Computed values

formula & space group & case & theory & remark & result \\
\hline
α-Al2O3 & R-3c & vacancy of Al, charge +2, spin 3/2, about C1 symmetry, nucleus: O with 4 Al at 1.88 to 2.04 Å, 5.12 Å from the atom with the most spin & DD-PBE0 on HSE06 geometries & a lower, rearranged state exists; the state is in doubt; the sign means little, as η is near 1 & ¹⁷O NQCC -1.02 MHz \\
monoclinic HfO2 & P2_1/c & nearest-neighbor V_O–V_Hf pair, charge -1, spin 1/2, on the O site with 3 Hf at a mean 2.08 Å, about C1 symmetry, nucleus: O with 3 Hf at 2.04 to 2.11 Å, 2.55 Å from the atom with the most spin & r2SCAN on HSE06 geometries & this charge is never the stable one; the sign means little, as η is near 1 & ¹⁷O NQCC -0.72 MHz \\
alpha-quartz SiO2 & P3221 & vanadium (V, which isn't a vacancy) on Si's site, charge -1, spin 1, about C2 symmetry, nucleus: O with 2 Si at 1.61 to 1.63 Å, 4.04 Å from the atom with the most spin, mean of 2 alike & r2SCAN on HSE06 geometries & - & ¹⁷O NQCC -4.94 MHz; atomic spin population (Voronoi partitioning) 0.001 electrons \\
InGaZnO4 & P2/m & nearest-neighbor H_i–Zn_Ga pair, Ga and Zn ordered in rows, charge +1, spin 1/2, about C1 symmetry, nucleus: O with 2 Ga at 1.90 to 2.14 Å and 2 Zn at 1.98 to 2.02 Å, 2.62 Å from the atom with the most spin & r2SCAN on HSE06 geometries & - & ¹⁷O NQCC -2.22 MHz; atomic spin population (Voronoi partitioning) 0.064 electrons \\
monoclinic ZrO2 & P2_1/c & As_Zr defect, charge -2, spin 1/2, about C1 symmetry, nucleus: O with 3 Zr at 2.05 to 2.16 Å, 2.91 Å from the atom with the most spin & r2SCAN on HSE06 geometries & this charge is never the stable one & ¹⁷O NQCC -0.95 MHz; atomic spin population (Voronoi partitioning) 0.013 electrons \\
Si2N2O & Cmc21 & vacancy of O, charge +1, spin 1/2, about Cs symmetry, nucleus: O with 2 Si at 1.62 to 1.63 Å, 4.13 Å from the atom with the most spin, mean of 2 alike & r2SCAN on HSE06 geometries & this charge is never the stable one & ¹⁷O NQCC -5.22 MHz; atomic spin population (Voronoi partitioning) 0.004 electrons \\
rutile TiO2 & P4_2/mnm & V_Ti defect, charge -3, spin 1/2, about C1 symmetry, nucleus: O with 2 Ti at 1.98 to 1.99 Å, with the most spin & r2SCAN on HSE06 geometries & this charge is never the stable one & ¹⁷O NQCC -13.2 MHz; atomic spin population (Voronoi partitioning) 0.807 electrons \\